Simulation summary

Formula & Case & Theory & Remark & Final-state contribution to the O 1s core-level shift relative to the substrate peak [eV] \\
\hline
hydroxyl-covered wurtzite-type ZnO(0001) bearing 5.6 bridge-bonded OH groups per square nanometer & surface O atom (bonded to 2 H and Zn; donating 2 H bonds to O; 0.7 Å above the adsorbate-free surface's top heavy atom) beside intact adsorbed Mo(CO)6, surface coverage 0.92 nm⁻² & r2SCAN ΔSCF on r2SCAN+rVV10 geometries & its lab check passed, but had no case like this; the slab has an unscreened polarization field; a bond of the surface opens & 1.84 \\